According to B3LYP-D4/C-PCM, the intermediate in the aqueous cleavage of the Ge-O bond of Ge(OH)3-OSiH3 (a cluster model of SiGe's oxide) by HF2⁻ (4 further explicit waters, etchant at 1 mol/L, associative path; at this point: adduct) has an interatomic distance r(Ge-O) for the bond to the departing group of 1.879 angstrom, an interatomic distance between Ge and F in the new bond of 1.902 angstrom and an angle θ between the newly formed bond and the bond to the leaving group (LG) of 178 °. At the B3LYP-D4/C-PCM level, Ge(GeH$_3$)(OH)$_2$-OGeH$_3$ in water (prior to attack on the bond marked by the dash) shows an interatomic distance r(Ge-O) for the bond to the departing group of 1.791 angstrom. According to B3LYP-D4/C-PCM, the second transition state in the aqueous cleavage of the Ge-O bond of Ge(GeH3)2(OH)-OGeH3 (a cluster model of germanium's native oxide) by HCl (3 further explicit waters, etchant at 1 mol/L, its parts already together, associative path; at this point: Ge-O breaks) has an interatomic distance r(Ge-O) for the bond to the departing group of 2.442 angstrom and a magnitude of the imaginary vibrational frequency of 96 cm⁻¹. At the B3LYP-D4/C-PCM level, the second transition state in the aqueous cleavage of the Ge-O bond of Ge(OH)3-OSiH3 (a cluster model of SiGe's oxide) by OH⁻ (1 further explicit water, etchant at 1 mol/L, associative path; at this point: Ge-O breaks) shows an interatomic distance r(Ge-O) for the bond to the departing group of 2.576 angstrom and a magnitude of the imaginary vibrational frequency of 94 cm⁻¹. At the B3LYP-D4/C-PCM level, the first intermediate in the aqueous cleavage of the Ge-O bond of Ge(OH)3-OGe(OH)3 (a cluster model of GeO2) by water (4 further explicit waters, in pure water, associative path; at this point: adduct) shows an interatomic distance r(Ge-O) for the bond to the departing group of 1.788 angstrom.